Computed values

HSE06 predicts that InAlAs2 (P3m1, #156) (biaxially strained by -2% in the (11-20) plane) (remark: without LO-TO splitting) has a highest phonon wavenumber at q = 0 (without LO–TO splitting) of 365 1/cm.

PET-OMAD-S (machine-learned potential) gives NaSnSb (P63mc) a ΔE_f of -0.25 eV per atom.

r2SCAN+rVV10 predicts that C10H4N2S2 (P21/c) (+1% biaxial strain in the (010) plane) has a hole effective mass (harmonic mean over directions) of 2.572 m_e.

PET-MAD-S 1.6 (machine-learned potential) gives Hf3Pd2Al3 (P-62m) a bulk elastic modulus of 126 GPa.

MS-B86bl gives HfZn3AlGa2 (C2/c) (remark: doubtful: it includes the strain energy of another functional's geometry) a ΔE relative to the C2/m ordered structure (67% unlike pairs) of 2.175 meV/atom.

optB88-vdW predicts that 15R-ZnS (R3m, #160) has a calculated band-gap energy of 2.12 eV. In experiments on ZnS (phase not stated), the band gap is 3.68 eV (300 K, direct).

SevenNet-l3i5 (machine-learned potential) predicts that B4P3Bi (Amm2, #38) has a ΔE_f of 0.01 eV per atom.

r2SCAN gives W4Ni (I4/m, #87) a density of electronic states g(E) within roughly 0.2 eV on either side of the Fermi level of 0.816 states/eV per atom.

TPSS predicts that Ti2InGe (P4/mmm) has a density of electronic states g(E) within roughly 0.2 eV on either side of the Fermi level of 0.496 states/eV per atom and an average electron speed at the Fermi level of 3.931 10⁵ m/s.

HSE06 predicts that MoW5Ir4Ni2 (Cm, #8) (biaxially strained by -2.4% in the (001) plane) has a density of electronic states g(E) within roughly 0.4 eV on either side of the Fermi level of 0.560 states/eV per atom.

PBEsol gives LaHfPO6 (P312) a calculated band-gap energy of 3.31 eV.

PBEsol gives Ag2S3 (Fdd2) an average volume per atom of 22.3 Å^3/atom.

HSE06+D3 predicts that C7H8N4Te (P2_1, #4) (biaxially strained by -3% in the (010) plane, cell otherwise fixed) (remark: doubtful) has a hole effective mass (harmonic mean over directions) of 7.253 m_e.

r2SCAN gives LaSiBi2 (P4/mmm, #123) a second-order elastic constant C44 of 25.75 GPa, a ν_H of 0.343, a polycrystalline P-wave velocity of 3.167 km s⁻¹, a transverse sound velocity v_t of the polycrystalline aggregate of 1.549 km s⁻¹ and a θ_D from the mean sound velocity of 170.8 K.

PET-MAD-S 1.6 (machine-learned potential) predicts that Cd2ZnSb2 (P3m1, #156) (in the Mg2ZnSb2 lattice) has a Hill shear modulus of 14.49 GPa, a Young's modulus E in the Hill approximation of 40.25 GPa, a second-order elastic constant C11 of 81.50 GPa, a second-order elastic constant C12 of 51.24 GPa, a second-order elastic constant C13 of 44.21 GPa and a second-order elastic constant C33 of 100.5 GPa.

optPBE-vdW predicts that V3IrRh (Cmcm, #63) (remark: doubtful: it includes the strain energy of another functional's geometry) has a ΔE_f of -0.29 eV per atom.